Computed values

SiO₂(101) (α-cristobalite, 4.9 single silanols/nm²), band of the Si-O stretch of O bonded to Hf and Si (mixed with the Hf-O stretch of O bonded to Hf and Si; one mode per cell) at the reacting site after the step O-SiMe3* + HfCl4 → O-HfCl3* + SiMe3Cl (earlier: SiMe3(NMe2) binds at O-H and loses NMe2 as HNMe2), 1.6 nm² supercell | r²SCAN+rVV10 (remark: not checked against measurements; the product may have lower forms) | IR intensity per cell with the field normal to the surface: 380 km/mol